According to RPBE//rev-vdW-DF2, SiH3 on Si-terminated CoSi2(111) with 1.3 iPr-amd nm⁻² preadsorbed (1.49 nm² cell, iPr-amd: N,N'-diisopropylacetamidinate) (remark: the same calculation in rev-vdW-DF2 missed its lab check on clean surfaces) has a formation energy referenced to gas-phase SiH4 and H2 of -0.06 eV.
At the r2SCAN level, interstitial H near the interface of Si3N4 on GaN(1-100) (0.0 Å into the GaN from interface 2, bonded to 1 N at charge +1, bonded to 1 Si at charge -1, Fermi level at the VBM of GaN, against H2 molecules) (remark: one site in one model; the defect moves or rebonds away from this site; the H stays a proton, with its electrons on the stack's own atoms; not checked against measurements) shows a formation energy of the 0 charge state of 1.43 eV.
At the optB88-vdW//rev-vdW-DF2 level, SiH3SiH2SiH2 adsorbed on Ni/Si-terminated NiSi(111) precovered with 1.9 (EtCp) per nm² (1.54 nm² cell) (remark: the same calculation in rev-vdW-DF2 missed its lab check on clean surfaces) shows a formation energy referenced to gas-phase SiH4 and H2 of -1.18 eV.
At the HSE06 level, As on Si's site near the interface of SiO2 on the polar faces of 4H-SiC (2.5 Å into the amorphous SiO2 from interface 2, the C face, (000-1), of 4H-SiC against SiO2, at a site bonded to 1 C + 3 O, Fermi level at the VBM of 4H-SiC, against grey As and Si) (remark: one site in one model; not checked against measurements) shows a formation energy of the 0 charge state of 5.56 eV and a formation energy of the -1 charge state of 7.82 eV.
According to HSE06, interstitial O near the interfaces of the HfO2/SiO2/Si(110) structure (4.0 Å into the amorphous HfO2 from interface 3, the second interface of SiO2 with HfO2, bonded to 2 Hf + 1 O at charge 0, bonded to 3 Hf at charge -2, Fermi level at the VBM of Si, against O2 molecules) (remark: one site in one model; not checked against measurements) has a formation energy of the 0 charge state of 0.59 eV.
According to DD-PBE0, Cl on O's site in amorphous In-Ga-Zn oxide (In:Ga:Zn = 1:1:2) (at an O site originally bonded to Ga at 1.88 Å, Zn at 2.02 Å, Zn at 2.07 Å, Zn at 2.08 Å, Fermi level at the conduction band minimum, against ½Cl2 and ½O2) (remark: a learned potential made the glass; not checked against measurements; one site in one model; may include the glass's own relaxation) has an energy required to form the defect in charge state +1 of 1.93 eV.
At the r²SCAN+rVV10//rev-vdW-DF2 level, CF2C(O)CC(CF3)O adsorbed on Al/Cu-terminated θ-CuAl2(101) (remark: the same calculation in rev-vdW-DF2 missed its lab check) shows a ΔE_form (ref. H2O(g), CH4(g), HF(g), H2(g)) of 9.07 eV.
At the optB88-vdW//rev-vdW-DF2 level, H adatom on the Ru(0001) surface with an initial I areal density of 4.9 nm⁻² (1.02 nm² cell) (remark: the same calculation in rev-vdW-DF2 missed its lab check on clean surfaces) shows a formation energy with H2(g) as the reference state of -0.30 eV and an E_ads − E_ads(clean surface), positive if weaker of 0.26 eV.
At the rev-vdW-DF2 level, CH2 adsorbed on Ir(111) precovered with 7.8 Cl per nm² (1.03 nm² cell) (remark: this method missed its lab check on clean surfaces; the layer rearranges into a higher form than its reference, and a lower one may exist; the search may have missed a lower arrangement of the layer) shows a formation energy referenced to gas-phase CH4 and H2 of 1.40 eV.
According to r²SCAN+rVV10//rev-vdW-DF2, Hf(CpH) adsorbed on Hf/N-terminated HfN(100) (remark: the same calculation in rev-vdW-DF2 missed its lab check; some starts fell apart, so it may be short-lived) has a ΔEf (vs. Hf(s), CH4(g), H2(g)) of 5.96 eV.
According to HSE06, substitutional Sn on an Zn site near the amorphous Al2O3/amorphous InGaZn4O7 interface (7.0 Å into the amorphous InGaZn4O7 from interface 2, at a site bonded to 4 O, Fermi level at the VBM of amorphous InGaZn4O7, against grey Sn and hcp Zn) (remark: one site in one model; a hybrid's energy for a metal is a doubtful reference; not checked against measurements) has a formation energy of the +2 charge state of -4.14 eV.
According to rev-vdW-DF2, SiBr2I on a tetragonal MoSi2(110) surface terminated by both Mo and Si atoms (remark: this method missed its lab check) has a ΔE_form (ref. HBr(g), SiH4(g), HI(g), H2(g)) of -4.74 eV.
According to HSE06, oxygen interstitial close to the amorphous HfO2/amorphous InGaZnO4 interface (1.1 Å into the amorphous HfO2 from interface 2, bonded to 1 Hf + 1 O + 1 Zn at charge +2, bonded to 3 Hf at charge -2, Fermi level at the VBM of amorphous InGaZnO4, against O2 molecules) (remark: one site in one model; not checked against measurements) has a formation energy of the 0 charge state of 1.01 eV, a formation energy of the -1 charge state of 3.93 eV and a formation energy of the -2 charge state of 5.79 eV.
According to r2SCAN, interstitial O near the SiO2/Si(110) interface (1.2 Å into the Si from interface 2, bonded to 2 Si at charge 0, bonded to 2 Si at charge -2, Fermi level at the VBM of Si, against O2 molecules) (remark: one site in one model; not checked against measurements) has a formation energy of the 0 charge state of -3.63 eV.
According to HISS, the O interstitial near the amorphous HfO2/monolayer MoS2 interface (0.1 Å into the monolayer MoS2 from interface 2, bonded to 3 Hf at charge +2, bonded to 3 Hf at charge -2, Fermi level at the VBM of monolayer MoS2, against O2 molecules) (remark: one site in one model; its depth differs with its charge; not checked against measurements) has a formation energy of the -1 charge state of 2.32 eV.
According to rev-vdW-DF2, atomic H adsorbed on Ru/Si-terminated CsCl-type RuSi(110) precovered with 2.1 tmm per nm² (0.97 nm² cell, tmm: trimethylenemethane) (remark: this method missed its lab check on clean surfaces) has a formation energy with H2(g) as the reference state of -0.29 eV and an E_ads − E_ads(clean surface), positive if weaker of -0.07 eV.
At the RPBE on r²SCAN geometries level, Va_{Ni}^{0} in Ni3Si (space group Pm-3m) (remark: not checked against measurements) shows an E_f (bulk Ni reference) of 1.43 eV.
At the r²SCAN+rVV10//rev-vdW-DF2 level, adsorbed CH2C(O)CHC(O)O on Pt(111) (remark: the same calculation in rev-vdW-DF2 missed its lab check) shows a formation energy relative to CH4(g), H2O(g) and H2(g) of 5.99 eV.
According to HSE06, H interstitial near the o-HfO2(100)/a-SiO2 interface (1.9 Å into the amorphous SiO2 from interface 1, bonded to 1 O at charge +1, bonded to 1 Si at charge -1, Fermi level at the VBM of orthorhombic HfO2, against H2 molecules) (remark: one site in one model; the H stays a proton, with its electrons on the stack's own atoms; not checked against measurements) has a formation energy of the 0 charge state of 1.75 eV.
At the rev-vdW-DF2 level, atomic H adsorbate on Al-terminated RuAl(100) with a preadsorbed H density of 16.1 per nm² (1.61 nm² cell) (remark: this method missed its lab check on clean surfaces; the layer rearranges into a higher form than its reference, and a lower one may exist) shows a formation energy with H2(g) as the reference state of -0.27 eV.
At the HISS level, oxygen interstitial close to the amorphous Al2O3/amorphous SiO2 interface (2.7 Å into the amorphous Al2O3 from interface 1, bonded to 1 Al + 1 Si at charge 0, bonded to 3 Al at charge -2, Fermi level at the VBM of amorphous Al2O3, against O2 molecules) (remark: one site in one model; includes a wider rearrangement of the stack; not converged with the cell's size; not checked against measurements) shows a formation energy of the -2 charge state of 5.04 eV.
According to optB88-vdW//rev-vdW-DF2, adsorbed CCCHCHCO on Rh(100) (remark: the same calculation in rev-vdW-DF2 missed its lab check) has a formation energy relative to CH4(g), H2O(g) and H2(g) of 5.09 eV.
At the r2SCAN level, a Ga vacancy near the Al2O3/Ga-terminated GaAs(001) interface (0.8 Å into the GaAs from interface 1, the upper cation-terminated (001) face of GaAs against Al2O3, at a site bonded to 2 As + 2 O, Fermi level at the VBM of GaAs, against α-Ga) (remark: one site in one model; not checked against measurements) shows a formation energy of the 0 charge state of 3.68 eV, a formation energy of the -1 charge state of 3.33 eV, a formation energy of the -2 charge state of 4.26 eV and a formation energy of the -3 charge state of 5.32 eV.
According to r²SCAN+rVV10//rev-vdW-DF2, SiH2CH3 adsorbed on Si-terminated MnP-type RhSi(011) (axes b < a < c) precovered with 12.6 Si per nm² (1.58 nm² cell) (remark: the same calculation in rev-vdW-DF2 missed its lab check on clean surfaces; the search may have missed a lower arrangement of the layer) has a formation energy relative to CH4(g), SiH4(g) and H2(g) of -0.57 eV and an E_ads − E_ads(clean surface), positive if weaker of 0.56 eV.
At the rev-vdW-DF2 level, Cu(CH3) adsorbed on η2-CuAl(001) terminated by Al and Cu (axes b < c < a) (remark: this method missed its lab check) shows a ΔEf (vs. Cu(s), CH4(g), H2(g)) of 0.46 eV.
According to r²SCAN+rVV10, the O interstitial near the amorphous Al2O3/monolayer MoS2 interface (0.2 Å into the monolayer MoS2 from interface 1, bonded to 1 S at charge 0, bonded to 1 Al + 1 S at charge -2, Fermi level at the VBM of monolayer MoS2, against O2 molecules) (remark: one site in one model; includes a wider rearrangement of the stack; not converged with the cell's size; not checked against measurements) has a formation energy of the 0 charge state of -0.64 eV, a formation energy of the -1 charge state of 1.22 eV and a formation energy of the -2 charge state of 3.06 eV.
According to HSE06, interstitial O near the interface of amorphous HfO2 on amorphous Al2O3 (1.7 Å into the amorphous Al2O3 from interface 1, bonded to 2 Al + 1 Hf at charge +2, bonded to 3 Al at charge -2, Fermi level at the VBM of amorphous HfO2, against O2 molecules) (remark: one site in one model; the defect moves or rebonds away from this site; its depth differs with its charge; not checked against measurements) has a formation energy of the +1 charge state of -0.24 eV.
At the DD-PBE0 level, interstitial O in amorphous Ga-Zn oxide (Ga:Zn = 1:1) (at a site where it rests at charge 0 as a peroxide ion, with O bonded to Ga at 1.92 Å, Ga at 1.93 Å, and O bonded to Zn at 2.04 Å, Zn at 2.13 Å, Fermi level at the conduction band minimum, against ½O2) (remark: a learned potential made the glass; not checked against measurements, and a related check on crystals missed; one site in one model; may include the glass's own relaxation) shows an energy required to form the defect in charge state 0 of 1.16 eV.
According to HISS, V_Ge near the GeO2/Ge(001) interface (0.1 Å into the amorphous GeO2 from interface 2, at a site bonded to 1 Ge + 3 O, Fermi level at the VBM of Ge, against Ge) (remark: one site in one model; includes a wider rearrangement of the stack; not converged with the cell's size; not checked against measurements) has a formation energy of the +2 charge state of 1.73 eV.
According to optB88-vdW//rev-vdW-DF2, AlHBr adsorbate on D0₂₃-type ZrAl3(110), Al termination (remark: the same calculation in rev-vdW-DF2 missed its lab check) has a formation energy relative to Al(s) and HBr(g) of -2.04 eV.
According to RPBE//rev-vdW-DF2, adsorbed OH on RhAl(110) (mixed Al/Rh termination, Al(CH3) precoverage 6.9 nm⁻²) (1.01 nm² cell) (remark: the same calculation in rev-vdW-DF2 missed its lab check on clean surfaces; the surface itself rearranges; the layer rearranges into a higher form than its reference, and a lower one may exist; an adsorbed state may be short-lived) has a formation energy referenced to gas-phase H2O and H2 of 0.42 eV and an E_ads − E_ads(clean surface), positive if weaker of 0.60 eV.
At the DD-PBE0 level, O at an interstitial site in amorphous In-Ga-Zn oxide (In:Ga:Zn = 2:1:1 at. ratio) (at a site where it rests at charge 0 as a peroxide ion, with O bonded to Ga at 2.01 Å, In at 2.18 Å, and O bonded to In at 2.20 Å, In at 2.21 Å, In at 2.60 Å, Fermi level at the conduction band minimum, against ½O2) (remark: a learned potential made the glass; not checked against measurements, and a related check on crystals missed; one site in one model; includes a lasting rearrangement of the glass) shows an energy required to form the defect in charge state -2 of -1.46 eV.